r²SCAN+rVV10 predicts that a Cl atom (in Cl2OV; bonded to V; one of 2 alike) of the adsorbed product of the step Si-H* + VOCl3 → Si-VOCl2* + HCl on H-terminated Si(100)-(2×1) (one H per dimer atom) (coverage 0.85 × 10¹⁴ cm⁻²) (remark: the product may have lower forms) has a length of the Cl–V bond of 2.15 Å and a height relative to the topmost heavy atom of the surface before adsorption of 2.7 Å.

harmonic transition-state theory on r²SCAN+rVV10//rev-vdW-DF2 gives Al(CH3)3Cl* dissociation to Al(CH3)3* + Cl* at the (111) surface of nickel (remark: the same calculation in rev-vdW-DF2 missed its lab check on barriers; a bond is so stretched that an adsorbate may be little more than its pieces; further bonds break past the saddle) a log10 k_fwd (s⁻¹) at 200 °C of 11.7, a log10 k_fwd (s⁻¹) at 300 °C of 11.9 and a log10 k_fwd (s⁻¹) at 400 °C of 12.1.

harmonic transition-state theory on RPBE//rev-vdW-DF2 predicts that the reaction Hf(NH)F2* → HfNF2* + H* on Hf/N-terminated HfN(100) (remark: the barrier may be too low, as DFT didn't follow the whole path) has a log10 k_fwd (s⁻¹) at 200 °C of -0.6, a log10 k_fwd (s⁻¹) at 300 °C of 1.6, a log10 k_fwd (s⁻¹) at 400 °C of 3.2 and a log10 of the reverse rate constant in s⁻¹ at 300 °C, per site at unit coverages of 4.1.

r²SCAN+rVV10 predicts that a 5-atom Mg cluster on Ta(110) (lowest heaped or upright form) has a minimum intra-cluster Mg-Mg bond length of 2.92 Å, a d_min to surface Ta of 2.93 Å, a Σq_Bader over the cluster atoms of 3.26 e, a cluster net spin magnetic moment from Hirshfeld analysis of 0.0 μB and a cluster–substrate binding energy excluding the relaxation of the detached cluster (positive = bound) of 8.94 eV.

r2SCAN meta-GGA gives a defect pair of N replacing O and Al replacing Si in zircon-type ZrSiO4 (charge +3, C1 symmetry, atom: the defect's N, with 1 O as neighbours) an Einstein frequency along the stiffest axis (all other atoms fixed) of 1338 cm^-1, an Einstein wavenumber along the intermediate principal axis (all other atoms fixed) of 260 cm^-1 and a ν̃_E (softest axis, all other atoms fixed) of 205 cm^-1.

r²SCAN on HSE06 geometries gives a defect pair of a B vacancy and C replacing N in hexagonal boron nitride (at the measured lattice, charge -1, spin 1/2, about C1 symmetry, nucleus: N with 3 B at 1.42 to 1.63 Å, part of the defect, 2.82 Å from the atom with the most spin) (remark: a lower, rearranged state exists; in a test radical the isotropic part was over 25% off the all-electron value) an a_iso(¹⁴N) of 0.17 MHz and a ¹⁴N dipolar HFCC A_dip (A∥ = A_iso + 2A_dip) of 0.33 MHz.

HSE06 ΔSCF on r²SCAN+rVV10 geometries gives a surface Zn atom (bonded to 3 O, and to F of the adsorbate; 1.4 Å below the adsorbate-free surface's top heavy atom; one of 2 alike) beside reacted NF3 (split into NO (with O from the slab, on O) and 3 × F (on Zn)) on hydroxylated w-ZnO(0001) with a bridging OH coverage of 5.6 nm⁻² (coverage 0.92 × 10¹⁴ cm⁻²) (remark: its lab check passed, but had no case like this; the slab has an unscreened polarization field; the slab's own field lowers the top's lines by roughly 0.2 eV against the substrate's; its calibration, in a metal, may not carry over; other products may be lower) a BE(Zn 2p3/2) relative to E_vac of the surface prior to adsorption (single-line experimental calibration) of 1024.48 eV.

rev-vdW-DF2 predicts that Cu(hfac)(cod) adsorbed on Al-terminated θ-CuAl2(001) precovered with 3.8 C2H5 per nm² (1.83 nm² cell, cod: 1,5-cyclooctadiene, hfac: hexafluoroacetylacetonate) (remark: the layer rearranges into a higher form than its reference, and a lower one may exist; an adsorbed state may be short-lived; it may split as it lands) has an adsorbate Cu–O bond length of 2.12 Å and a longest carbon-fluorine bond length in the adsorbate of 1.37 Å.

r²SCAN-D4//ωB97X-D3(BJ) (ωB97X-V for some structures) predicts that the pre-reactive complex for the oxidative addition reaction Ru(C6H6) + PH3 → RuH(C6H6)(PH2) in the gas phase (triplet multiplicity) (remark: not checked against measurements) has an enthalpy relative to the separated reactants at 298 K of -173.6 kJ/mol.

r2SCAN meta-GGA gives an unsupported Ø 0.58 nm nanowire with [10-10] axial orientation, made of hexagonal niobium disilicide (P6_222) (15-atom Nb5Si10 repeat unit) (remark: not checked against measurements; partly reconstructed from the ideal cut) an excess energy with respect to bulk at 0 K of 1.293 eV atom⁻¹ and a (E − E_bulk)/A at 0 K (A the nominal surface area) of 2.05 J m⁻².

PBE0-D3(BJ)//ωB97X-D3(BJ) predicts that gas-phase abstraction from RhH(PF3)4 by atomic hydrogen to form Rh(PF3)4 and H2 (remark: the same calculation in ωB97M-V missed its lab check on activation energies) has an enthalpy of the doublet transition state relative to the separated reactants at 298 K of -6.1 kJ/mol.

HSE06 ΔSCF gives a Si atom (bonded to 1 O at 1.67 Å, 2 N at 1.73 to 1.77 Å and 1 Si at 2.36 Å; 1.3 Å from the defect's centre; 1.1 Å into the amorphous Si2N2O from the interface) at an O vacancy (charge 0; 0.5 Å into the amorphous Si2N2O from the interface) in a stack of Si2N2O on Si(001) (remark: atoms' shifts narrowly missed their lab check; one small model of the interface; the frozen core made Si's shifts 12% too large in test molecules; includes this model's interface dipole) a Si 2p XPS chemical shift from the mean binding energy inside the defect-free silicon of 2.31 eV.